Compound	Case	Functional	Remark	Result
bare Mo(110)	tricarbonyl(trimethylenemethane)ruthenium adsorbed, 1.12 nm² cell	rev-vdW-DF2//r2SCAN+rVV10	this method missed its lab check on desorption; the adsorbed molecule has a nearly broken bond	adsorption energy for molecular (undissociated) adsorption, negative if favourable -5.14 eV
cyclo[CH₂CH₂CH₂CH₂CH₂CH₂CH₂CH]* + * → cyclo[CH₂CH₂CH₂CH₂CH₂CH₂CHCH]* + H* over Rh(211)	-	harmonic transition-state theory on optB88-vdW//rev-vdW-DF2	the same calculation in rev-vdW-DF2 missed its lab check on barriers	log10 of the forward rate constant in s⁻¹ at 200 °C 12.5; log10 of the forward rate constant in s⁻¹ at 300 °C 12.5; log10 of the forward rate constant in s⁻¹ at 400 °C 12.6; log10 of the backward rate constant in site⁻¹ s⁻¹ at 300 °C and unit coverages 6.7
the gas-phase dissociation Ni(OMe)2⁺ → Ni(OMe)⁺ + OCH3	-	ωB97M-V//ωB97X-D3(BJ)	not checked against measurements; a ground state's spin is unsure	energy change on dissociation at 0 K 2.26 eV
low-cristobalite SiO₂(101) with 4.9 single silanol groups per square nanometre	reaction O-H* + P(NMe2)3 → O-P(NMe2)2* + HNMe2 (first ligand exchange), lateral cell area of 1.63 nm²	RPBE//r2SCAN+rVV10	r2SCAN+rVV10 missed its lab check on barriers	activation barrier from the adsorbed state 1.20 eV; saddle-point energy relative to the separated reactants 1.28 eV; barrier for the back reaction out of an intermediate 1.37 eV; maximum uphill energy along the full pathway through desorption, from any state to any later one 1.28 eV
reaction Al(dmap)I2* → AlI2* + dmap* on Al-terminated θ-CuAl2(001)	dmap: 1-dimethylamino-2-propoxide	harmonic transition-state theory on rev-vdW-DF2	this method missed its lab check on barriers; DFT didn't follow the whole path	log10 of the forward rate constant in s⁻¹ at 200 °C 1.1; log10 of the forward rate constant in s⁻¹ at 300 °C 3.3; log10 of the forward rate constant in s⁻¹ at 400 °C 4.8; log10 of the backward rate constant in site⁻¹ s⁻¹ at 300 °C and unit coverages 4.2; log10 of the probability of reaction per surface impingement from the gas at 300 °C 0.0
amorphous InGaZnO4 of low density (4.75 g/cm³)	19 non-hydroxyl O atoms (those within 4 Å of the defect) at an O vacancy holding two H (charge +2; as one H on metal and a hydroxyl; the missing O was bonded to 2 In and 1 Ga; nearest metals Ga at 1.7 Å, In at 2.0 Å, In at 2.4 Å, Ga at 3.3 Å and Zn at 3.8 Å)	DFT (r2SCAN)	not checked against measurements; a learned potential made the glass; without the cell's charged background, about 0.2 eV higher per unit of positive charge	average initial-state O 1s core-level binding energy shift relative to the same atoms in the defect-free structure 0.27 eV
SiO₂-on-silicon system with (111) substrate orientation	Si atom (bonded to 3 O at 1.61 to 1.65 Å and 1 Si at 2.45 Å; 1.2 Å from the defect's centre; 5.4 Å into the amorphous SiO2 from the interface) at an O vacancy (charge 0; 5.6 Å into the amorphous SiO2 from the interface) in a stack	PBEsol ΔSCF on HSE06 geometries	atoms' shifts narrowly missed their lab check; one small model of the interface; the frozen core made Si's shifts 12% too large in test molecules	Si 2p core-level shift relative to the same atom in the defect-free structure -0.65 eV; Si 2p initial-state shift referenced to the same atom without the defect -0.19 eV; final-state contribution to the Si 2p core-level shift relative to the same atom without the defect -0.46 eV
free-standing (100) slab of antipolar orthorhombic (Pbca) Hf₀.₅Zr₀.₅O₂ with 6 cation layers	orientation given in the axes of a 10.0 × 5.2 × 5.1 Å cell, Hf planes alternating with Zr planes, 1 H₂O per surface, in-plane cell area 27 Å²	r2SCAN+rVV10	not checked against measurements; sensitive to the arrangement of H; the k-mesh can miss a band edge	ionisation potential averaged over the two faces 6.81 eV; electron affinity E_vac − EC (avg. of both sides) 2.37 eV; calculated bandgap (counting any surface states) 4.44 eV